Simulation summary

Within scalar-relativistic MP2, an isolated neutral H–Kr atom pair (zero of energy at infinitely separated atoms, lowest electronic state obtained) (remark: not checked against measurements) is found to have a pair interaction energy at an interatomic distance of 0.05 Å of 6967.0 eV, a pair interaction energy at an interatomic distance of 0.07 Å of 4366.8 eV, a pair interaction energy at an interatomic distance of 0.1 Å of 2564.8 eV, a pair interaction energy at an interatomic distance of 0.125 Å of 1790.0 eV, a pair interaction energy at an interatomic distance of 0.15 Å of 1303.6 eV and a pair interaction energy at an interatomic distance of 0.2 Å of 749.2 eV.
Within scalar-relativistic MP2, an isolated neutral Lu–Ir atom pair (zero of energy at infinitely separated atoms, lowest electronic state obtained) (remark: not checked against measurements; lacks spin-orbit coupling, which matters here; less sure, as one determinant describes the pair poorly) is found to have a pair interaction energy at an interatomic distance of 1.2 Å of 92.83 eV, a pair interaction energy at an interatomic distance of 1.3 Å of 54.02 eV and a pair interaction energy at an interatomic distance of 1.4 Å of 30.11 eV.